Computed values

compound; symmetry; case; theory; remark; surface energy [J/m2]
monoclinic Ta4Ti8Sc4Zn7MgO40 (100); P2; -; r2SCAN; -; 0.98
L10 PtCo (101); P4/mmm; -; r2SCAN; -; 1.83
trigonal tungsten triboride (WB3); P-3m1; (11-20) face; r2SCAN; -; 3.51
rhombohedral Mo3W5Zr4 (11-23); R-3m; -; r2SCAN; -; 3.08
triclinic CoMn15Ca8P16 (01-1); P1; -; r2SCAN; may be polar; 1.28
Zr6SiBr12; R-3; (31-42) surface; r2SCAN+rVV10; -; 0.27
hexagonal zirconium digermanide (ZrGe2); P6222; (0001) face; r2SCAN; -; 1.54
cubic TaIrBa2O6 (211); Fm-3m; -; PBEsol; -; 1.53
tetragonal ZnBa2O2Te (102); P4/mbm; -; r2SCAN; -; 0.53
trigonal ThY2O4ClF (0001); P-3m1; -; r2SCAN+rVV10; -; 0.17
orthorhombic ScSmSeS2 (110); Pna21; -; r2SCAN; -; 0.74
CdBe3Se4; P21; (100) surface; r2SCAN+rVV10; -; 0.56
YBO3; R-3c; (10-17) surface; r2SCAN+rVV10; -; 1.27
delta-Al3FeSi2 (110); Pbcn; ISPIN = 1; r2SCAN; -; 1.32
Ba2O; P4/nmm; (001) surface; r2SCAN+rVV10; -; 0.24
ZnSnP2; P31m; (2-1-11) surface; r2SCAN+rVV10; may be polar; 0.98
Rb2Cd2BrCl5; Pmc21; (111) surface; r2SCAN+rVV10; -; 0.36
KLiSc2Te4; Cmcm; (001) surface; r2SCAN+rVV10; -; 0.42
orthorhombic IrZrSi (100); Pnma; -; PBEsol; -; 2.56
orthorhombic Sn2PtCa (105); Immm; -; r2SCAN; -; 0.69
La3Ni2RuAl3; P-62m; (20-21) surface, no spin; r2SCAN; -; 1.10
tetragonal AlZnSiN3 (106); I-42d; -; r2SCAN+rVV10; -; 2.71
Sn2RuTe2; P21; (100) surface; r2SCAN+rVV10; -; 0.55
cubic SnOs4Nb4Sb3 (100); P-43m; -; r2SCAN; -; 2.22